Compound	Case	Functional	Remark	Result
reaction Si(CH3)(OCH(CH2N(CH3)2)(CH3))* → SiOCH(CH2N(CH3)2)(CH3)* + CH3* on Ni(111)	-	harmonic transition-state theory on RPBE//rev-vdW-DF2	-	log10(k$_{1}$/s⁻¹), forward step, T = 200 °C 1.6; log10(k$_{1}$/s⁻¹), forward step, T = 300 °C 3.5; log10(k$_{1}$/s⁻¹), forward step, T = 400 °C 4.9; log10 of the reverse rate coefficient in s⁻¹ per surface site at 300 °C, for unit coverages of the reacting species 6.4
gaseous GeOBr2	name: dibromooxogermanium	binary-encounter-Bethe (BEB) theory on Hartree-Fock orbitals with an ωB97M-V threshold	not checked against measurements	maximum total electron-impact ionization cross section 11.6 Å²; electron impact energy at maximum σ$_{ion}$ 70 eV